Calculated properties

DFT (PBEsol) gives a free-standing 2D crystal of rhombohedral NiSnBr6 in R3 (2-layer) an electron affinity (EA) of 5.25 eV. r2SCAN meta-GGA predicts that tetragonal Sn3PbSe2S2 in P4/mmm has a shear modulus (VRH average) of 30.98 GPa, a VRH-averaged elastic modulus E of 78.53 GPa, a Poisson's ratio (Hill) of 0.267, a speed of sound (longitudinal, polycrystalline) of 3.981 km/s, a polycrystalline transverse sound velocity of 2.244 km/s and an elastic-constant Debye temperature TD of 249.3 K. r2SCAN meta-GGA gives GeSi9 in R3m (remark: doubtful: it includes the strain energy of another functional's geometry) a formation energy from the elements of 0.01 eV atom⁻¹. PBEsol+D3(BJ) gives monoclinic AlInB6N8 in Cm (remark: doubtful: it includes the strain energy of another functional's geometry) a formation energy from the elements of -1.05 eV atom⁻¹. HSE06@PBE predicts that the (110) surface of tetragonal bismuth tantalate (BiTaO4) in I4_1/amd (t_film = 7.9 Å) has an ionization energy of 8.24 eV. r2SCAN+D3(BJ) gives a neutral vacancy on the Al sublattice (V_Al) (site 2 of 4) in trigonal Al4Se3S in P3m1 (relative to the pure elements, supercell of 32 atoms) an E_form of 2.93 eV. DFT (PBEsol) predicts that substitutional Ga on the Al site (Ga_Al) (site 5 of 6) in orthorhombic Ti2NbMoAl12 in Pmmm (1 out of 24) has a lattice parameter a of 3.801 Å, a unit-cell parameter b of 7.595 Å, a lattice parameter c of 8.523 Å, an average nearest-neighbor distance at the 12-coordinate dopant site of 2.798 Å and a volumetric strain based on volume per atom of -0.026 %. PET-OMat-S (machine-learned potential) predicts that orthorhombic Ni2CuSn in Ama2 has a shear modulus (VRH average) of 51.27 GPa, a VRH-averaged elastic modulus E of 137.8 GPa, a Poisson's ratio (Hill) of 0.344, a speed of sound (longitudinal, polycrystalline) of 4.808 km/s, a polycrystalline transverse sound velocity of 2.344 km/s and an elastic-constant Debye temperature TD of 330.6 K.